compound & space group & system & theory & remark & result \\
\hline
HfO2 & Pca21 & C on O's site next to Sr on Hf's site, in its lowest form at each charge & DD-r2SCAN & not checked against measurements & relaxation volume (charge +1, Fermi level at the valence band top) 15.3 Å³; relaxation volume (charge +1, Fermi level at the conduction band bottom) 17.1 Å³ \\
α-quartz SiO2 & #154 & complex formed by a substitutional gallium impurity at the silicon site and a substitutional magnesium impurity at the silicon site, in its lowest form at each charge & HSE06 & the pair may not be bound; not checked against measurements & relaxation volume (charge -2, Fermi level at the valence band top) 24.7 Å³; relaxation volume (charge -2, Fermi level at the conduction band bottom) -8.9 Å³ \\
cubic CaF2 & - & bromine at an interstitial site, in the lowest form on its migration path & HSE06 & not checked against measurements & relaxation volume (charge +1, Fermi level at the valence band top) 34.8 Å³; relaxation volume (charge +1, Fermi level at the conduction band bottom) 47.0 Å³ \\